Calculated properties

1. hydroxylated (101) face of α-cristobalite (SiO₂) bearing 4.9 Q³ silanols per nm², etch step (*O)2SiF2 + H2(g) → (*O)SiHF2 + *OH (H2 breaking the Si-O back bond; once the site has reacted with 1 HF), 1.63 nm² slab model: r2SCAN+rVV10 (remark: charges from the smooth valence density) atoms-in-molecules charge on the reacting silicon atom in the transition structure 3.23 e, atoms-in-molecules charge on the reacting oxygen atom in the transition structure -1.51 e
2. 4H-SiC(0001̄) with all other surface sites terminated by H, reaction H(g) + SiH3* → SiH2* + H2(g) (abstraction by a radical) at a surface C atom, next to one H-capped C atom, supercell area 0.98 nm²: r2SCAN+rVV10 (remark: the saddle may be that of another motion; charges from the smooth valence density) effective Bader charge at the TS geometry of the Si atom taking part in the reaction 2.63 e
3. amorphous Si₃N₄ surface with 4.3 NH₂ nm⁻² and 4.3 NH nm⁻², reaction [C2H3O2]* + WCl5 → Cl* + [C2H3O2]WCl4 at a full inhibitor layer of acetic acid (bound by AcOH + NH2* → C2H3O2* + NH3; 4.3 per nm²), slab cell with a surface area of 1.16 nm²: r2SCAN+rVV10 (remark: one patch of a glass that a learned potential made; the slab has a lower form) Bader atomic charge of the Si atom taking part in the reaction, at the transition state 3.21 e, Bader atomic charge of the O atom taking part in the reaction, at the transition state -1.29 e, Bader atomic charge of the W atom taking part in the reaction, at the transition state 2.23 e, Bader atomic charge of the Cl atom taking part in the reaction, at the transition state -0.42 e
4. non-crystalline Al₂O₃ with 7.2 surface OH groups per square nanometer, reaction O-H* + SiMe2(NMe2)2 → O-SiMe2(NMe2)* + HNMe2 (SiMe2(NMe2)2 = bis(dimethylamino)dimethylsilane), slab cell with a surface area of 1.11 nm²: r2SCAN+rVV10 (remark: one patch of a glass that a learned potential made; the slab has a lower form) Bader atomic charge of the Si atom taking part in the reaction, at the transition state 3.02 e, Bader atomic charge of the N atom taking part in the reaction, at the transition state -1.41 e